Calculated properties

With PBE, we obtain for Mg1 Sb2 (space group No. 11) a density of states within about 0.2 eV of the Fermi energy of 0.329 states/eV per atom.